## magnesium sulfide (MgS) in P42/mnm, under 6 GPa pressure
PBEsol results
ω_max(Γ) of the simulation cell: 352.7 cm⁻¹

## Si3GeO8 in P1
PBEsol results
ω_max(Γ) of the simulation cell: 1143 cm⁻¹
ΔH_mix relative to GeO2 (Ama2) and SiO2 (Ama2): 7.107 meV atom⁻¹

## Ta2ZnCaN2O4 in I-42m
MACE-MPA-0+D3(BJ) (machine-learned potential) results
ω_max(Γ) of the simulation cell: 950.9 cm⁻¹

## InAlO2Cl2 in Pmm2
PBEsol+D3(BJ) results
ω_max(Γ) of the simulation cell: 719.9 cm⁻¹

## intermetallic Mo3Ni in Pm-3n
r2SCAN results
ω_max(Γ) of the simulation cell: 286.0 cm⁻¹
ν (Hill average): 0.311
polycrystalline longitudinal sound velocity: 6.442 km s⁻¹
shear sound speed (polycrystalline): 3.370 km s⁻¹
Debye temperature from elastic constants: 462.2 K

## Cd2SiO4 in Pbam
HISS results
ω_max(Γ) of the simulation cell: 837.2 cm⁻¹

## rock-salt InAs in Fm-3m
GFN1-xTB (tight binding) results
ω_max(Γ) of the simulation cell: 213.1 cm⁻¹

## intermetallic TaV3Ga4 in Cm
r2SCAN results
remark: doubtful: the cells may differ in a second way, such as a distortion that only some of them made, so their differences needn't come from the stated change
ω_max(Γ) of the simulation cell: 298.3 cm⁻¹

## intermetallic Zn3AgAl2 in Pm
SevenNet-l3i5 (machine-learned potential) results
remark: doubtful: it relaxed to a cell whose proportions differ from the given one's by over 8%
ω_max(Γ) of the simulation cell: 261.9 cm⁻¹
ΔH_mix relative to Ag2Al (Cmcm) and Zn2Al (Cmcm): -7.047 meV atom⁻¹

## As4SeS3Br4 in Cm
PET-OMat-S+D3(BJ) (machine-learned potential) results
ω_max(Γ) of the simulation cell: 325.4 cm⁻¹

## Ba2Sb in I4/mmm
r2SCAN results
ω_max(Γ) of the simulation cell: 110.3 cm⁻¹

## BiSrBS4 in C2/m
PET-MAD-S 1.6 (machine-learned potential) results
ω_max(Γ) of the simulation cell: 906.8 cm⁻¹

## FeF4 in Cmmm, -0.75% uniaxial strain along [100]
r²SCAN+rVV10 results
remark: not the ground state
ω_max(Γ) of the simulation cell: 794.9 cm⁻¹
max. atomic spin moment m_s: 3.190 Bohr magnetons
E(ε) − E(0): 0.099 meV atom⁻¹
longitudinal stress in uniaxial tension (+) or compression (−): -0.074 GPa

## intermetallic Sc2TiIn3 in P4/mmm
MACE-MPA-0 (machine-learned potential) results
ω_max(Γ) of the simulation cell: 215.3 cm⁻¹

## diamond cubic Si
r2SCAN results
ω_max(Γ) of the simulation cell: 518.1 cm⁻¹

## yttrium lutetium tantalum oxide (YLuTa2O8) in C2
HSE06 results
ω_max(Γ) of the simulation cell: 832.4 cm⁻¹
ΔH_mix relative to YTaO4 (C2/c) and LuTaO4 (C2/c): 0.757 meV atom⁻¹

## intermetallic Ti2LiSn in Cmmm
PET-OMat-S (machine-learned potential) results
ω_max(Γ) of the simulation cell: 390.4 cm⁻¹

## silver cadmium tin selenide (Ag2CdSnSe4) in Pm
PET-OMAD-S (machine-learned potential) results
ω_max(Γ) of the simulation cell: 228.4 cm⁻¹

## NbCaSbO6 in Cm
r2SCAN results
ω_max(Γ) of the simulation cell: 853.9 cm⁻¹
ΔH_mix relative to CaNb2O6 (C2/m) and CaSb2O6 (C2/m): 20.73 meV atom⁻¹

## zinc-blende ScN in F-43m
r2SCAN results
ω_max(Γ) of the simulation cell: 611.4 cm⁻¹

## Cs2CrF5 in P4/mmm
r2SCAN results
ω_max(Γ) of the simulation cell: 567.5 cm⁻¹
max. atomic spin moment m_s: 2.529 Bohr magnetons

## Ag3CuCs4Po4 in I-42m
r2SCAN results
ω_max(Γ) of the simulation cell: 94.75 cm⁻¹

## In2AlGaNSb3 in Pmm2
PET-OMat-S (machine-learned potential) results
ω_max(Γ) of the simulation cell: 456.2 cm⁻¹

## Ti2CuSbP2 in Pmm2
PET-OMAD-S (machine-learned potential) results
ω_max(Γ) of the simulation cell: 334.9 cm⁻¹
ΔH_mix relative to CuTi2Sb3 (P-4m2) and CuTi2P3 (P-4m2): 78.95 meV atom⁻¹